DFT results

With DFT (LDA), we obtain for Cu2NiO3(0 1 0) in Pmmn (9.3 Å film) (remark: not the ground state; doubtful) a magnetic moment of 0.01 μB/atom. Calculations on Mg5VO6 in C2/m with mBEEF yield a magnetic moment of 0.25 μB/atom. With DFT (r2SCAN), we obtain for Ti5Ni4Pd2Al in Imm2 a magnetic moment of 0.21 μB/atom. With DFT (r2SCAN), we obtain for Fe13Ga3 in Amm2 a magnetic moment of 2.11 μB/atom. Calculations on Mg3Sc4Rh(1 1 0) in P4/mmm (11.5 Å film) with r2SCAN+D3(BJ)-ATM (remark: doubtful: the cells may be in different spin or electronic states, so their differences needn't come from the stated change) yield a magnetic moment of 0.03 μB/atom. With HSEsol, we obtain for NaGdSe2(11-20) in R-3m (8.3 Å film) a magnetic moment of 1.75 μB/atom. With DFT (r2SCAN), we obtain for ScHfIrCo(1 1 0) in F-43m (9.0 Å film) a magnetic moment of 0.16 μB/atom. Calculations on CoAu5 in P4/mmm with HSE12s yield a magnetic moment of 0.42 μB/atom. Calculations on DyAgTe2 in P-421m with hybrid DFT (HSE06) yield a magnetic moment of 1.25 μB/atom. Calculations on Ta2RuFe3 in P63/mmc with DFT (PBEsol) yield a magnetic moment of 0.17 μB/atom. Calculations on the (11-20) surface of RbRuF6 in R-3m (11.7 Å film) with DFT (r2SCAN) yield a magnetic moment of 0.38 μB/atom. Calculations on the (11-20) surface of Na2TaVSe4 in P-6m2 (8.6 Å film) with DFT (r2SCAN) yield a magnetic moment of 0.25 μB/atom.